Simulation summary

r2SCAN on r2SCAN+rVV10 geometries run on hydroxylated (0001) surface of wurtzite ZnO with 5.6 bridging OH groups per nm², surface Zn atom (bonded to 3 O, and to O of the adsorbate; 1.2 Å below the adsorbate-free surface's top heavy atom) beside the adsorbed product of the step O-Sn(OMe)3* + H2O → O-Sn(OH)(OMe)2* + MeOH (earlier: Sn(OMe)4 monomer binds at O-H and loses OMe as MeOH), surface coverage 0.92 nm⁻² (remark: the slab has an unscreened polarization field; the product may have lower forms) finished: Bader charge on Zn in the ground state = 1.30 e, Zn Bader charge (core-hole state, incl. hole charge) = 1.88 e
r2SCAN run on amorphous Ru50Ti50 with one Ti atom replaced by Zn, averaged over the different sites (remark: a learned potential made the glass) finished: Bader effective charge of Zn, positive for electron loss = -0.09 e, volume assigned to zinc by Bader partitioning of the charge density = 13.2 Å³, magnetic moment on Zn = 0 μ_B, nearest-neighbor distance of Zn = 2.56 angstrom
r2SCAN run on monoclinic Ga2O3, Sn–Zn complex (Sn(Ga)–Zn(Ga)), charge 0, on the Ga site with 6 O at 1.94 to 2.07 Å, atom: Zn with 6 O at 1.99 to 2.27 Å, part of the defect finished: ground-state Bader charge of Zn = 1.39 e
r2SCAN run on hexagonal GaN, Zn–F complex (Zn(Ga)–F(i)), charge 0, atom: Zn with 3 N at 1.93 to 1.99 Å, 1 F at 1.94 Å and 1 Ga at 2.73 Å, part of the defect finished: ground-state Bader charge of Zn = 1.12 e